formula & symmetry & case & theory & remark & result \\
\hline
dicobalt silicide (Co2Si) & Fm-3m, no. 225 & (001)-plane biaxial strain: -1% & WC & - & density of electronic states g(E) within roughly 0.2 eV on either side of the Fermi level 1.505 states/eV per atom; average Fermi velocity 2.923 10⁵ m/s; near-E_F spin polarization -22.01 %; largest local spin magnetic moment μ_spin 0.155 μ_B \\
YNiHgGe2 & I-4m2, no. 119 & keeping the YNiHgSi2 lattice & SCAN & - & density of electronic states g(E) within roughly 0.2 eV on either side of the Fermi level 0.235 states/eV per atom \\
Mn6InGaC2 & Fm-3m, no. 225 & - & hybrid DFT (HSE06) & - & density of electronic states g(E) within roughly 0.2 eV on either side of the Fermi level 0.167 states/eV per atom; near-E_F spin polarization 30.12 %; largest local spin magnetic moment μ_spin 3.882 μ_B \\
AgAl7 & P2/m, no. 10 & - & DFT (r2SCAN) & - & density of electronic states g(E) within roughly 0.2 eV on either side of the Fermi level 0.369 states/eV per atom \\
Ga4N2PAs & R3m & - & MS-PBEl & - & density of electronic states g(E) within roughly 0.2 eV on either side of the Fermi level 0.070 states/eV per atom \\
MoPt4 & I4/m, no. 87 & +1% (001) biaxial strain, out-of-plane dimension fixed & DFT (r2SCAN) & - & density of electronic states g(E) within roughly 0.2 eV on either side of the Fermi level 0.896 states/eV per atom; energy difference ΔE with respect to the unstrained lattice 5.758 meV per atom; half-trace of the in-plane stress tensor (compression negative) 5.853 GPa \\
HfTi2MoN4 & P3m1, no. 156 & - & hybrid DFT (HSE06) & - & density of electronic states g(E) within roughly 0.2 eV on either side of the Fermi level 0.406 states/eV per atom \\
CaIrCoSi2 & I-4m2 & - & LAK & - & density of electronic states g(E) within roughly 0.2 eV on either side of the Fermi level 0.300 states/eV per atom \\
Sr2Cu & I4/mmm, no. 139 & keeping the Sr2Au lattice & rMS-RPBEl & doubtful & density of electronic states g(E) within roughly 0.2 eV on either side of the Fermi level 0.989 states/eV per atom; average Fermi velocity 3.940 10⁵ m/s \\
hexagonal vanadium disilicide & - & +2% (11-20) biaxial strain, out-of-plane dimension fixed & DFT (r2SCAN) & - & density of electronic states g(E) within roughly 0.2 eV on either side of the Fermi level 0.572 states/eV per atom; energy difference ΔE with respect to the unstrained lattice 15.27 meV per atom; half-trace of the in-plane stress tensor (compression negative) 9.249 GPa \\
Y3AsTe2 & P-3m1, no. 164 & (0001)-plane biaxial strain: +0.75% & TM & - & density of electronic states g(E) within roughly 0.2 eV on either side of the Fermi level 0.449 states/eV per atom; energy difference ΔE with respect to the unstrained lattice 0.887 meV per atom; half-trace of the in-plane stress tensor (compression negative) 0.687 GPa \\
MoPd3 & R-3m, no. 166 & +4.5% shear, axes [1-100] and [11-20] & DFT-PBEsol & - & density of electronic states g(E) within roughly 0.2 eV on either side of the Fermi level 0.985 states/eV per atom; average Fermi velocity 4.048 10⁵ m/s; energy difference ΔE with respect to the unstrained lattice 4.430 meV per atom; shearing stress 2.172 GPa \\
Ta2WAl & Fm-3m, no. 225 & - & rev-vdW-DF2 & - & density of electronic states g(E) within roughly 0.2 eV on either side of the Fermi level 1.129 states/eV per atom; average Fermi velocity 2.701 10⁵ m/s \\
CaAl3Au4 & P4/mmm, no. 123 & keeping the CaMg3Au4 lattice & DFT-PBEsol & - & density of electronic states g(E) within roughly 0.2 eV on either side of the Fermi level 0.357 states/eV per atom \\
BaLaPd2P2 & P-3m1, no. 164 & pressure: 3 GPa & DFT (r2SCAN) & - & density of electronic states g(E) within roughly 0.2 eV on either side of the Fermi level 0.245 states/eV per atom \\
Mn2FeNi & Pmm2, no. 25 & pressure: 4 GPa & r2SCAN+SOC & - & density of electronic states g(E) within roughly 0.2 eV on either side of the Fermi level 1.055 states/eV per atom \\
Pt2Pd2Hg & Immm, no. 71 & - & rev-vdW-DF2 & - & density of electronic states g(E) within roughly 0.2 eV on either side of the Fermi level 1.198 states/eV per atom \\
YAgP & P-6m2, no. 187 & - & optPBE-vdW & - & density of electronic states g(E) within roughly 0.2 eV on either side of the Fermi level 0.562 states/eV per atom; average Fermi velocity 4.163 10⁵ m/s; direction-averaged Drude plasma frequency 3.798 eV; intraband plasma energy for polarisation parallel to the basal plane 3.822 eV; c-axis Drude plasma frequency 3.750 eV; ρ_0λ averaged over transport directions 15.31 10⁻¹⁶ Ω m² \\
TiNbSi3C5 & P3m1, no. 156 & - & DFT (LDA) & - & density of electronic states g(E) within roughly 0.2 eV on either side of the Fermi level 0.419 states/eV per atom \\
LiVO2 & R-3m, no. 166 & - & vdW-DF-C09 & - & density of electronic states g(E) within roughly 0.2 eV on either side of the Fermi level 0.532 states/eV per atom; average Fermi velocity 2.846 10⁵ m/s \\
Mo3Ru & P2/m, no. 10 & - & MGGAC & - & density of electronic states g(E) within roughly 0.2 eV on either side of the Fermi level 0.916 states/eV per atom; average Fermi velocity 4.564 10⁵ m/s \\
Au4AgSn3 & Pmm2 & -1% uniaxial strain along [001] & hybrid DFT (HSE06) & - & density of electronic states g(E) within roughly 0.2 eV on either side of the Fermi level 0.341 states/eV per atom; energy difference ΔE with respect to the unstrained lattice 0.348 meV per atom; uniaxial normal stress (compression negative) -0.507 GPa \\
W4Cu & I4/mmm, no. 139 & - & rev-vdW-DF2 & - & density of electronic states g(E) within roughly 0.2 eV on either side of the Fermi level 0.848 states/eV per atom \\
Y2Pt2Te & P-6m2, no. 187 & keeping the Y2Ni2Te lattice & DFT (r2SCAN) & - & density of electronic states g(E) within roughly 0.2 eV on either side of the Fermi level 0.443 states/eV per atom; intraband plasma energy for polarisation parallel to the basal plane 1.806 eV; c-axis Drude plasma frequency 0.846 eV; ρ_0λ averaged over transport directions 69.70 10⁻¹⁶ Ω m²; resistivity–mean free path product in the basal plane 54.26 10⁻¹⁶ Ω m²; ρλ along the c-axis 161.8 10⁻¹⁶ Ω m² \\